Calculated properties

monoclinic HfO2 (P21/c), Zr on Hf's site next to a vacancy of O, charge -2, on the O site with 4 Hf at 2.14 to 2.25 Å by r2SCAN (remark: such values missed their lab check; the ground state's spin is unsure) -> initial-state ΔBE(O 1s) vs. defect-free crystal (single atom at r = 2.1 Å from defect center) -0.35 eV, initial-state O 1s core-level binding-energy shift relative to the perfect crystal (single atom 2.3 Å from the defect center, lower value of the 2 inequivalent sites at that distance) -0.48 eV, initial-state O 1s core-level binding energy shift relative to the pristine crystal for an atom 2.3 Å from the defect center (higher value of 2 inequivalent site types at that distance) -0.38 eV, initial-state ΔBE(O 1s) vs. defect-free crystal (single atom at r = 2.6 Å from defect center) -0.65 eV, initial-state ΔBE(O 1s) vs. defect-free crystal (single atom at r = 2.9 Å from defect center) -0.55 eV, initial-state O 1s core-level binding-energy shift relative to the perfect crystal (single atom 3.1 Å from the defect center, lower value of the 2 inequivalent sites at that distance) -0.60 eV